Computed values

Compound	Space group	Case	Functional	Remark	Result
Pb3Sn2HgTe6	Pm	P substituting for Te (next to 5 Pb and 1 Sn), 1 in 12	DFT (PBEsol)	-	density of states within about 0.4 eV of the Fermi level 0.348 states/eV per atom
MoSi<sub>2</sub>C<sub>3</sub>	P6<sub>3</sub>mc	-	OFR2	-	density of states within about 0.4 eV of the Fermi level 0.309 states/eV per atom
PdCoFe<sub>6</sub>	R-3m	Ru substituting for Fe (Ru<sub>Fe</sub>) (next to 1 Co, 10 Fe and 3 Pd), sublattice concentration 1/24	DFT (PBEsol)	-	density of states within about 0.4 eV of the Fermi level 0.910 states/eV per atom; spin polarisation near the Fermi level -22.44 %; net spin moment of the cell 68.38 μB; largest spin moment on one atom 2.769 μB
Hf3Co2Ni4Si6	C2/m	Zn substituting for Ni (site 1 of 2), 1 in 12	DFT (PBEsol)	-	substitution energy 1.43 eV
CaBa<sub>2</sub>B<sub>2</sub>S<sub>6</sub>	C2/m	Se substituting for S (Se<sub>S</sub>) (site 1 of 2), sublattice concentration 1/18	MS2	doubtful: it includes the strain energy of another functional's geometry	substitution energy 0.52 eV
Pb<sub>2</sub>Ti<sub>6</sub>O	P-3m1	In substituting for Pb (In<sub>Pb</sub>), sublattice concentration 1/6	r2SCAN meta-GGA	-	density of states within about 0.4 eV of the Fermi level 0.937 states/eV per atom
Ca6Mg5Al	C2/m	-	DFT (PBEsol)	-	density of states within about 0.4 eV of the Fermi level 0.746 states/eV per atom
Ga<sub>4</sub>CuAg	P4/mmm	Zn substituting for Ag (Zn<sub>Ag</sub>), sublattice concentration 1/4	HSE06 hybrid DFT	doubtful: it includes the strain energy of another functional's geometry	substitution energy 0.03 eV
Ni<sub>5</sub>Co	P4/mmm	(110) facet, d<sub>slab</sub> = 3.5 Å	EAM (force field)	-	surface energy 2.44 J/m2
Rh<sub>2</sub>Cr	I4/mmm	(101) facet, d<sub>slab</sub> = 12.9 Å	MS-PBEl	-	density of states within about 0.2 eV of the Fermi level 0.987 states/eV per atom
CoNi5Cu4	P4/mmm	(110) surface, 3.5 Å film	r2SCAN meta-GGA	-	surface energy 2.17 J/m2
PtKO<sub>6</sub>I	P312	(11-20) facet, d<sub>slab</sub> = 10.4 Å	r2SCAN+D3(BJ)-ATM	-	electron affinity 5.40 eV
Sn<sub>3</sub>ZrSe<sub>8</sub>	P2/m	-	SOGGA	doubtful: the gap is so narrow that the bands may be crossed or inverted	calculated smallest direct gap 0.559 eV
CuCaAs	P-6m2	-	SevenNet-0 (machine-learned potential)	-	lowest optical phonon at the zone centre (negative if imaginary) 67.33 cm⁻¹
Ru5Ni	R32	(10-10) surface, 5.3 Å film	HSE06 hybrid DFT	-	density of states within about 0.2 eV of the Fermi level 0.957 states/eV per atom
SrO3	Aea2	(100) surface, 14.7 Å film	mBEEF	-	electron affinity 1.29 eV